Calculated properties

CaFe2O4-type SrY2O4, temperature: 300, mass of: Sr, mass: 40.1; Boltzmann equation in r2SCAN, with Sr's mass set to 40.1; mean lattice thermal conductivity at 300 K by the Boltzmann equation in r2SCAN, with one element's mass changed: 4.81 W/(m K); lattice thermal conductivity in its best direction at 300 K by the Boltzmann equation in r2SCAN, with one element's mass changed: 8.12 W/(m K); lattice thermal conductivity in its worst direction at 300 K by the Boltzmann equation in r2SCAN, with one element's mass changed: 3.08 W/(m K); ratio of the best direction's lattice thermal conductivity to the worst's at 300 K by the Boltzmann equation in r2SCAN, with one element's mass changed: 2.64; mean lattice thermal conductivity with one isotope of each element at 300 K by the Boltzmann equation in r2SCAN, with one element's mass changed: 4.81 W/(m K); mean width of the phonons, as a share of their frequency, at 300 K by the Boltzmann equation in r2SCAN, with one element's mass changed: 2.34 %